ion-pair production in the gas phase (e + CF3CF2CH3 → CH3CF2CF2⁺ + F⁻ + e), parent molecule: 1,1,1,2,2-pentafluoropropane | ωB97M-V//ωB97X-D3(BJ) (remark: not checked against measurements) | thermochemical reaction threshold ΔE(0 K) 10.53 eV
gas-phase dipolar dissociation e⁻ + Mg(SH) → Mg⁺ + SH⁻ + e⁻ | PBE0-D3(BJ)//ωB97X-D3(BJ) (remark: not checked against measurements) | thermochemical reaction threshold ΔE(0 K) 7.47 eV
gas-phase dissociative electron attachment e⁻ + MoO2EtCl → Mo(O)EtCl + O⁻ | CCSD(T)//ωB97X-D3(BJ) (remark: not checked against measurements; some of this molecule's thresholds have a large triples correction; a ground state's spin is unsure) | thermochemical reaction threshold ΔE(0 K) 5.12 eV
gas-phase ion-pair formation e⁻ + GaH2(OMe) → GaH2⁺ + OCH3⁻ + e⁻ | PBE0-D3(BJ)//ωB97X-D3(BJ) (remark: not checked against measurements) | thermochemical reaction threshold ΔE(0 K) 9.46 eV
gas-phase dissociative ionization e⁻ + TMDSO → (CH3)2SiHOSi(CH3)2 + H⁺ + 2 e⁻, parent molecule: 1,1,3,3-tetramethyldisiloxane | B2GP-PLYP-D3(BJ)//ωB97X-D3(BJ) (remark: not checked against measurements) | thermochemical reaction threshold ΔE(0 K) 17.50 eV
gas-phase dissociative electron attachment e⁻ + TeCl(NMe2) → TeCl⁻ + NMe2 | ωB97M-V//ωB97X-D3(BJ) (remark: not checked against measurements) | thermochemical reaction threshold ΔE(0 K) -0.38 eV
the gas-phase dissociative electron attachment e⁻ + AlH3(C2H4) → AlH3⁻ + C2H4 | B2GP-PLYP-D3(BJ)//ωB97X-D3(BJ) (remark: not checked against measurements) | thermochemical reaction threshold ΔE(0 K) 0.13 eV
the gas-phase dissociative ionization e⁻ + SMe → CH3⁺ + S + 2 e⁻, parent molecule: methanethiyl radical | CCSD(T)//ωB97X-D3(BJ) (remark: not checked against measurements) | thermochemical reaction threshold ΔE(0 K) 12.83 eV
dissociative (e,2e) reaction of gas-phase LuH leading to H⁺ and atomic Lu | ωB97M-V//ωB97X-D3(BJ) (remark: not checked against measurements; includes a large, rough spin-orbit shift; an atom's spin-orbit lowering may be too small) | thermochemical reaction threshold ΔE(0 K) 16.60 eV
the gas-phase dissociative ionization e⁻ + TaF4(NCO) → TaF3(NCO) + F⁺ + 2 e⁻ | r2SCAN-D4//ωB97X-D3(BJ) (remark: not checked against measurements) | thermochemical reaction threshold ΔE(0 K) 23.56 eV
formation of the Hf(NCO)3⁺/NCO⁻ ion pair in electron collisions with free Hf(NCO)4 molecules | ωB97M-V//ωB97X-D3(BJ) (remark: not checked against measurements) | thermochemical reaction threshold ΔE(0 K) 9.23 eV
gas-phase dissociative electron attachment e⁻ + MgMe2 → MgMe + CH3⁻ | B2GP-PLYP-D3(BJ)//ωB97X-D3(BJ) (remark: not checked against measurements) | thermochemical reaction threshold ΔE(0 K) 2.69 eV
the gas-phase dissociative ionization e⁻ + SiMe(OMe) → SiMe⁺ + OCH3 + 2 e⁻ | r2SCAN-D4//ωB97X-D3(BJ) (remark: not checked against measurements) | thermochemical reaction threshold ΔE(0 K) 11.63 eV
gas-phase dissociative ionization e⁻ + HfCl(OEt) → HfCl⁺ + OEt + 2 e⁻ | ωB97M-V//ωB97X-D3(BJ) (remark: not checked against measurements; the spin-orbit correction may lower a closed shell slightly too much; spin-contaminated; a structure keeps a stray imaginary mode) | thermochemical reaction threshold ΔE(0 K) 12.29 eV
the gas-phase dissociative ionization e⁻ + RuHCl3 → RuHCl2⁺ + Cl + 2 e⁻ | ωB97M-V//ωB97X-D3(BJ) (remark: not checked against measurements; a ground state's spin is unsure) | thermochemical reaction threshold ΔE(0 K) 12.14 eV
gas-phase ion-pair formation e⁻ + SiH2(NMe2)2 → SiH2(NMe2)⁺ + NMe2⁻ + e⁻ | r2SCAN-D4//ωB97X-D3(BJ) (remark: not checked against measurements) | thermochemical reaction threshold ΔE(0 K) 9.60 eV
gas-phase ion-pair formation e⁻ + BMe(OH2) → B(OH2)⁻ (as loosely held pieces) + CH3⁺ + e⁻ | B2GP-PLYP-D3(BJ)//ωB97X-D3(BJ) (remark: not checked against measurements) | thermochemical reaction threshold ΔE(0 K) 7.86 eV
Br-loss channel forming InBr2⁻ in DEA to gaseous InBr3 | PBE0-D3(BJ)//ωB97X-D3(BJ) (remark: not checked against measurements) | thermochemical reaction threshold ΔE(0 K) -0.10 eV
gas-phase dissociative ionization e⁻ + AsH2(SMe) → AsH(SMe) + H⁺ + 2 e⁻ | r2SCAN-D4//ωB97X-D3(BJ) (remark: not checked against measurements) | thermochemical reaction threshold ΔE(0 K) 16.33 eV
gas-phase reaction e + SiHFBrI → SiHBrI + F⁺ + 2e | PBE0-D3(BJ)//ωB97X-D3(BJ) (remark: not checked against measurements) | thermochemical reaction threshold ΔE(0 K) 23.56 eV
gas-phase dissociative electron attachment e⁻ + MoCp(NH2) → MoCp + NH2⁻ | B2GP-PLYP-D3(BJ)//ωB97X-D3(BJ) (remark: not checked against measurements) | thermochemical reaction threshold ΔE(0 K) 3.78 eV
gas-phase dissociative electron attachment e⁻ + Nb(NEt2)2 → Nb(NEt2)⁻ + NEt2 | PBE0-D3(BJ)//ωB97X-D3(BJ) (remark: not checked against measurements) | thermochemical reaction threshold ΔE(0 K) 3.19 eV
gas-phase ion-pair formation e⁻ + Me2S2 → CH3SS⁻ + CH3⁺ + e⁻, parent molecule: dimethyl disulfide | ωB97M-V//ωB97X-D3(BJ) (remark: not checked against measurements) | thermochemical reaction threshold ΔE(0 K) 10.54 eV
the gas-phase dissociative ionization e⁻ + AlH2(OSiH3) → AlH2⁺ + SiH3O + 2 e⁻ | ωB97M-V//ωB97X-D3(BJ) (remark: not checked against measurements) | thermochemical reaction threshold ΔE(0 K) 12.81 eV